* brizziite (sodium antimonate), (10-11) surface plane, 18.0 Å film: PBE0@PBE ionization potential 8.09 eV
* calcium nitride chloride (Ca2NCl) (R-3m), (11-20) surface plane, 7.2 Å film: r2SCAN+D3(BJ)-ATM ionization potential 2.92 eV